First-principles data

Q: What does r2SCAN meta-GGA give for Mg_Hf in the TiN(001)/m-HfO2(010)/TiN(001) stack with 3.7 excess O per nm² (in the m-HfO2 dielectric, 3.2 Å from the terminating plane of the electrode at interface 1, first shell of 6 O, density per area 9.4×10¹³ cm⁻²) (remark: one site in one model; not checked against measurements)?
A: The formation energy at the electrode's Fermi level (against hcp Mg and hcp Hf) is 1.98 eV.

Q: What does HSE06 hybrid DFT give for O on N's site in a stack of amorphous ZrO2 between TiN(001) electrodes (in the interfacial atomic layer of the electrode at interface 1, 5 Ti nearest neighbours, areal density 8.6×10¹³ cm⁻²) (remark: one site in one model; far spins add noise; not checked against measurements)?
A: The defect formation energy at the electrode Fermi level, referenced to O2 and N2 molecules is -2.15 eV.

Task: estimate the LAK result for N_i in an a-HfO2 stack between TaN(001) electrodes with 4.8 O/nm² in excess (1.6 angstrom from the electrode's outer atomic plane at interface no. 1, 8.0×10¹³ per square centimetre) (remark: one site in one model; not checked against measurements).
Answer: E^f at E_F of the metal electrode, vs. N2 molecules 0.09 eV